Calculated properties

tetragonal Ni5InTe [P4/mmm, #123], I_Te center, substitution level 1/4; HSE06 hybrid DFT; ΔE_sub 1.70 eV
orthorhombic SnSi13 [Imm2, #44], B_Si center (site 1 of 7), substitution level 1/26; HSE06 hybrid DFT (remark: doubtful: it includes the strain energy of another functional's geometry); ΔE_sub 1.17 eV
orthorhombic strontium hafnate (SrHfO3) [Cmcm, #63], Ba_Sr center (8-fold site), substitution level 1/8; DFT (PBEsol); ΔE_sub 0.07 eV
triclinic Hg2Zn5Se2Te5 [P1, #1], Ga_Hg center (next to 4 Te), substitution level 1/4; HSE06 hybrid DFT (remark: doubtful: it includes the strain energy of another functional's geometry); ΔE_sub 0.61 eV
IrSnSe [P21/c], In substituting for Sn, 1 in 12; HSE06 hybrid DFT (remark: doubtful: it includes the strain energy of another functional's geometry); ΔE_sub 0.93 eV
TiTaMoRu [F-43m], W substituting for Mo, 1 in 8; HSE06 hybrid DFT; ΔE_sub 0.50 eV
MgIn2SnAs4 [I-42m], Bi substituting for Mg, 1 in 5; revTPSS (remark: doubtful: it includes the strain energy of another functional's geometry); ΔE_sub 2.72 eV
tetragonal Mg2WPd9 [P4/mmm, #123], Sn_Mg center, substitution level 1/8; PET-OMAD-S (machine-learned potential); ΔE_sub -0.27 eV